{"compound": "CrB-type TaB (111) surface", "method": "r2SCAN meta-GGA", "workfunction [eV]": 4.3, "lab value": "TaB (Cmcm): work function 2.9 eV"}
{"compound": "La₃IrGe₂ (100) surface", "space_group": "#62", "method": "DFT (PBEsol)", "workfunction [eV]": 3.0}
{"compound": "PrCo₂As₂ (102) surface", "space_group": "#139", "method": "r2SCAN meta-GGA", "workfunction [eV]": 4.2}
{"compound": "HfNb₂C₂ (011) surface", "space_group": "#71", "method": "r2SCAN meta-GGA", "workfunction [eV]": 3.5}
{"compound": "Ti₂Rh₆B (311) surface", "space_group": "#225", "method": "r2SCAN meta-GGA", "workfunction [eV]": 4.4}
{"compound": "Pd₆Ag₅Sn (121) surface", "space_group": "#10", "method": "RPBE", "workfunction [eV]": 4.5}
{"compound": "Sr₂ScIrO₆ (111) surface", "space_group": "#12", "method": "r2SCAN meta-GGA", "workfunction [eV]": 4.9}
{"compound": "HfNb5C6", "space_group": "C2/m", "system": "(10-1) surface", "method": "r2SCAN meta-GGA", "workfunction [eV]": 3.5}
{"compound": "η2-CuAl (401̄) surface", "space_group": "#12", "method": "r2SCAN meta-GGA", "workfunction [eV]": 4.4}
{"compound": "Bi₃Te₂Se (0001) surface", "space_group": "#164", "method": "r²SCAN+rVV10", "workfunction [eV]": 4.5}
{"compound": "HoCoSi", "space_group": "Pnma", "system": "(101) surface, no spin", "method": "r2SCAN meta-GGA", "workfunction [eV]": 2.9}
{"compound": "HfGa (120) surface", "space_group": "#57", "method": "r2SCAN meta-GGA", "workfunction [eV]": 4.5}